Calculations on the reaction Ru(CH2CHCHCH2)(PhEt)(g) + 2 N2H4(g) → Ru(s) + PhEt(g) + 4 HCN(g) + 5 H2(g) (PhEt: ethylbenzene) with rev-vdW-DF2 (remark: this method missed its lab check, putting depositions too far uphill) yield an electronic energy of reaction of 3.47 eV, a ΔG_rxn (200 °C, each gas at 1 bar) of -2.62 eV, a ΔG_rxn (300 °C, each gas at 1 bar) of -3.61 eV and a ΔG_rxn (400 °C, each gas at 1 bar) of -4.62 eV.

With r2SCAN+rVV10//rev-vdW-DF2, we obtain for the reaction 5 Ni(tmeda)Cl2(g) + 3 AlI3(g) → Ni5Al3(s) + 4 tmeda(g) + 2 C2H2(g) + 2 HCN(g) + 9/2 I2(g) + 10 HCl(g) (tmeda: tetramethylethylenediamine) (remark: this method missed its lab check, putting depositions too far uphill) an electronic energy of reaction of 22.11 eV, a ΔG_rxn (200 °C, each gas at 1 bar) of 9.61 eV, a ΔG_rxn (300 °C, each gas at 1 bar) of 7.41 eV and a ΔG_rxn (400 °C, each gas at 1 bar) of 5.20 eV.

Calculations on the reaction 29/4 Ni2Si(s) + NiCp(NO)(g) → 1/2 Ni31Si12(s) + 1/4 Si3N4(s) + 1/2 SiO2(s) + 15/4 C(s) + 5/4 CH4(g) with RPBE//rev-vdW-DF2 (remark: this method missed its lab check, putting depositions too far uphill) yield an electronic energy of reaction of -5.77 eV, a ΔG_rxn (200 °C, each gas at 1 bar) of -5.54 eV, a ΔG_rxn (300 °C, each gas at 1 bar) of -5.49 eV and a ΔG_rxn (400 °C, each gas at 1 bar) of -5.44 eV.

With rev-vdW-DF2, we obtain for the Mo(C6H6)2/CH3OH process for Mo, Mo(C6H6)2(g) + 9 CH3OH(g) → Mo(s) + 9 CO(g) + 12 CH4(g) (remark: this method missed its lab check, putting depositions too far uphill) an electronic energy of reaction of -0.02 eV, a ΔG_rxn (200 °C, each gas at 1 bar) of -8.70 eV, a ΔG_rxn (300 °C, each gas at 1 bar) of -10.25 eV and a ΔG_rxn (400 °C, each gas at 1 bar) of -11.79 eV.

Calculations on the reaction Rh(EtCp)(chd)(g) + 9/4 (CH3)3CNH2(g) → Rh(s) + 79/8 C2H4(g) + 9/4 HCN(g) (chd: 1,3-cyclohexadiene) with RPBE//rev-vdW-DF2 (remark: this method missed its lab check, putting depositions too far uphill) yield an electronic energy of reaction of 8.22 eV, a ΔG_rxn (200 °C, each gas at 1 bar) of 0.17 eV, a ΔG_rxn (300 °C, each gas at 1 bar) of -1.32 eV and a ΔG_rxn (400 °C, each gas at 1 bar) of -2.78 eV.

With rev-vdW-DF2, we obtain for the reaction 3 Mo(CO)6(g) + 2 SiHCl3(g) → Mo3Si(s) + SiCl4(g) + 18 CO(g) + 2 HCl(g) (remark: this method missed its lab check, putting depositions too far uphill) an electronic energy of reaction of 15.47 eV, a ΔG_rxn (200 °C, each gas at 1 bar) of 3.68 eV, a ΔG_rxn (300 °C, each gas at 1 bar) of 1.44 eV and a ΔG_rxn (400 °C, each gas at 1 bar) of -0.77 eV.

Calculations on the reaction 2 Ru(tmm)(CO)3(g) + 3 SiH4(g) → Ru2Si3(s) + 4 C2H2(g) + 6 CO(g) + 8 H2(g) (tmm: trimethylenemethane) with r2SCAN+rVV10//rev-vdW-DF2 (remark: this method missed its lab check, putting depositions too far uphill) yield an electronic energy of reaction of 11.30 eV, a ΔG_rxn (200 °C, each gas at 1 bar) of 1.63 eV, a ΔG_rxn (300 °C, each gas at 1 bar) of -0.14 eV and a ΔG_rxn (400 °C, each gas at 1 bar) of -1.91 eV.

With optB88-vdW//rev-vdW-DF2, we obtain for the reaction Ru(acac)2(CO)2(g) + 4 [AlH(CH3)2]2(g) → RuAl6(s) + 2 Al(acac)(CH3)2(g) + 2 CO(g) + 4 H2(g) + 12 CH3(g) (acac: acetylacetonate) (remark: this method missed its lab check, putting depositions too far uphill) an electronic energy of reaction of 20.10 eV, a ΔG_rxn (200 °C, each gas at 1 bar) of 9.03 eV, a ΔG_rxn (300 °C, each gas at 1 bar) of 7.02 eV and a ΔG_rxn (400 °C, each gas at 1 bar) of 5.03 eV.

Calculations on the reaction Co(CO)3(NO)(g) + Al(CH3)3(g) → CoAl(s) + HCN(g) + 4 CO(g) + 5/2 H2(g) + CH3(g) with r2SCAN+rVV10//rev-vdW-DF2 (remark: this method missed its lab check, putting depositions too far uphill) yield an electronic energy of reaction of 4.91 eV, a ΔG_rxn (200 °C, each gas at 1 bar) of 0.26 eV, a ΔG_rxn (300 °C, each gas at 1 bar) of -0.55 eV and a ΔG_rxn (400 °C, each gas at 1 bar) of -1.36 eV.

Calculations on the reaction 17/4 IrSi(s) + Ir(Me-amd)(CO)2(g) → 7/4 Ir3Si(s) + 1/2 Si3N4(s) + SiO2(s) + 15/4 C(s) + 9/4 CH4(g) (Me-amd: N,N'-dimethylacetamidinate) with rev-vdW-DF2 (remark: this method missed its lab check, putting depositions too far uphill) yield an electronic energy of reaction of -8.65 eV, a ΔG_rxn (200 °C, each gas at 1 bar) of -8.55 eV, a ΔG_rxn (300 °C, each gas at 1 bar) of -8.51 eV and a ΔG_rxn (400 °C, each gas at 1 bar) of -8.45 eV.

With rev-vdW-DF2, we obtain for the reaction Co(Me-amd)2(g) + Si2H6(g) → CoSi2(s) + HMe-amd(g) + CH3NCNCH3(g) + 1/2 C2H4(g) + 3 H2(g) (HMe-amd: N,N'-dimethylacetamidine, Me-amd: N,N'-dimethylacetamidinate) (remark: this method missed its lab check, putting depositions too far uphill) an electronic energy of reaction of -1.50 eV, a ΔG_rxn (200 °C, each gas at 1 bar) of -3.58 eV, a ΔG_rxn (300 °C, each gas at 1 bar) of -3.98 eV and a ΔG_rxn (400 °C, each gas at 1 bar) of -4.37 eV.

With r2SCAN+rVV10//rev-vdW-DF2, we obtain for the reaction 3/4 Ni2Si(s) + SiH3Cl(g) → 3/2 NiSi(s) + 1/4 SiCl4(g) + 3/2 H2(g) (remark: not checked against measurements) an electronic energy of reaction of -0.42 eV, a ΔG_rxn (200 °C, each gas at 1 bar) of -0.73 eV, a ΔG_rxn (300 °C, each gas at 1 bar) of -0.79 eV and a ΔG_rxn (400 °C, each gas at 1 bar) of -0.85 eV.